DFT results

| Formula | Space group | System | Theory | Remark | Result | observed |
|---|---|---|---|---|---|---|
| BeCd2O3 | Imm2, #44 | - | PET-OMat-S (machine-learned potential) | - | bulk modulus B 111 GPa | - |
| Sc3Se2S | Immm, #71 | +2% uniaxial strain along [001] | SevenNet-0 (machine-learned potential) | - | atomic volume 19.8 Å³ per atom | - |
| Ti4In3 | P6/mmm, #191 | - | r²SCAN | without LO-TO splitting | maximum zone-center phonon frequency (no LO-TO splitting) 274 cm⁻¹ | - |
| Cs2InGaSe4 | C2, #5 | - | HSE | doubtful | orientationally averaged effective hole mass (harmonic average) 1.362 m_0 | - |
| Be3Zn3SeTe5 | P3m1, #156 | - | HSE | - | calculated band gap 1.94 eV | - |
| HfTiN | P4/nmm, #129 | - | GGA-PBEsol | - | bulk modulus B 200 GPa | - |
| La2Co2PbSi | P4mm, #99 | - | PBEsol+SOC | - | magnetic moment per atom 0.29 μB per atom | - |
| K2AgIrCl6 | P-3m1, #164 | -0.5% uniaxial strain along [1-100] | MACE-MPA-0 (machine-learned potential) | - | minimum optical phonon frequency ω_min at the Γ point (imaginary modes negative) -29.10 cm⁻¹ | - |
| Cu3AuAg8 | C2/m, #12 | - | MACE-MPA-0 (machine-learned potential) | - | atomic volume 16.6 Å³ per atom | - |
| ZnWO4 | P2/c, #13 | +2.4% uniaxial strain along [001] | r²SCAN | - | distance from tungsten to the furthest atom in its first coordination sphere 2.138 Å; mean strain normal to the load axis -0.817 % | - |
| AlFBrI | R3m, #160 | - | SevenNet-l3i5+D3(BJ) (machine-learned potential) | - | atomic volume 21.9 Å³ per atom | - |
| Li3Rh6Si2Ge | Immm | - | HSE | - | atomic volume 11.9 Å³ per atom | - |
| AgC2N3 | Pnma, #62 | +1% biaxial strain in the (001) plane | B1WC | - | calculated band gap 4.90 eV | - |
| LaPt2Al3 | P6/mmm, #191 | - | PET-OMAD-S (machine-learned potential) | - | E_form -0.94 eV atom⁻¹ | - |
| CdPb3Sn2Te6 | Pm, #6 | at 3 GPa | PET-OMat-S (machine-learned potential) | - | atomic volume 31.4 Å³ per atom | - |
| TiMnAu4 | C2/m, #12 | - | GGA-PBEsol | - | E_form -0.26 eV atom⁻¹ | - |
| Ti3Nb | Amm2 | - | SCAN | - | mean density of states in a window of roughly ±0.2 eV centred on E_F 1.591 states/eV per atom; Fermi-surface average of v_F 2.638 10⁵ m/s | - |
| hcp Ca | P6_3/mmc, #194 | - | PET-OMAD-S (machine-learned potential) | - | G_Hill 7.95 GPa; isotropic Young's modulus in the Voigt–Reuss–Hill (VRH) scheme 20.78 GPa; stiffness matrix element C11 28.63 GPa; stiffness matrix element C12 16.17 GPa; stiffness matrix element C13 8.46 GPa; stiffness matrix element C33 37.51 GPa | Ca (fcc, Fm-3m): Young's modulus 20 GPa; Ca (α (A1), Fm-3m): shear modulus 7.9 GPa (298 K) |
| Fr2Li2Hg2TeSe3 | C2, #5 | - | r²SCAN | - | Se–neighbour distance averaged over the 4 closest atoms 2.706 Å; Te–neighbour distance averaged over the 4 closest atoms 2.864 Å | - |
| MgAg2SiS4 | I-42m, #121 | on the lattice of MgAg2GeS4 | B3PW91 | - | calculated minimum direct energy gap 2.975 eV | - |
| LaEr2Tl | P4/mmm, #123 | - | MACE-MPA-0 (machine-learned potential) | - | atomic volume 30.5 Å³ per atom | - |
| BaAs2Sb | C2/m, #12 | - | GGA-PBEsol | - | atomic volume 29.3 Å³ per atom | - |
| PbMgCd2TeSSe2 | P1 | - | DD-r2SCANH+SOC | - | calculated band gap 2.33 eV | - |
| VNb5N6 | P-62m, #189 | - | HSE | - | calculated band gap 0.00 eV | - |
| Ag2PbGeCl6 | R3 | - | evGW@r2SCAN | - | calculated band gap 5.66 eV | - |
| Ag3AuTeSe | R3, #146 | - | optB88-vdW | doubtful: it includes the strain energy of another functional's geometry | mixing energy relative to Ag3AuSe2 and Ag3AuTe2 in the R32 structure -1.734 meV atom⁻¹ | - |
| MnVCo6Ga4 | C2/m, #12 | - | MACE-MPA-0 (machine-learned potential) | - | E_form -0.25 eV atom⁻¹ | - |
| Mg5ZnTe6 | P-31m | +1% uniaxial strain along [0001] | SG4 | - | E_strain 0.625 meV atom⁻¹; uniaxial normal stress (compression negative) 0.813 GPa | - |
| Pt2RhCu3 | P4/mmm, #123 | - | GGA-PBEsol | - | magnetic moment per atom 0.12 μB per atom | - |
| BaCdIn3 | I-4m2, #119 | - | r²SCAN | without LO-TO splitting | maximum zone-center phonon frequency (no LO-TO splitting) 157 cm⁻¹ | - |
| BaNiO3 | P63mc | - | PBEsol+DMFT | - | largest long-lived d-shell local moment in the paramagnetic state 0.032 μB; largest unscreened (instantaneous) d-shell local moment 1.181 μB | - |
| Zn4S3Se | P3m1, #156 | - | GGA-PBEsol | without LO-TO splitting | maximum zone-center phonon frequency (no LO-TO splitting) 334 cm⁻¹ | - |